RbFeSe2 (C2/c) | r2SCAN+rVV10 | C$_{44}$: 3.4 GPa | C$_{55}$: 16.4 GPa | C$_{66}$: 10.8 GPa | C$_{15}$: -8.2 GPa | C$_{25}$: -1.1 GPa | C$_{35}$: -2.9 GPa
ScZr$_5$ (Amm2) | r2SCAN | C$_{44}$: 49.7 GPa | C$_{55}$: 37.2 GPa | C$_{66}$: 39.2 GPa
CuMnO3 (P-1) | r2SCAN+U | C$_{11}$: 339 GPa | C$_{12}$: 139 GPa | C$_{13}$: 131 GPa | C$_{22}$: 302 GPa | C$_{23}$: 113 GPa | C$_{33}$: 290 GPa
La4SeS3 (Cmmm) | r2SCAN+rVV10 | C$_{11}$: 135 GPa | C$_{12}$: 23.9 GPa | C$_{13}$: 90.7 GPa | C$_{22}$: 203 GPa | C$_{23}$: 24.6 GPa | C$_{33}$: 135 GPa